Computed values

| formula | symmetry | case | theory | formation energy [eV/atom] |
|---|---|---|---|---|
| ZrHfSc2N4 | P4/mmm | 1:1 superlattice | r2SCAN | -2.17 |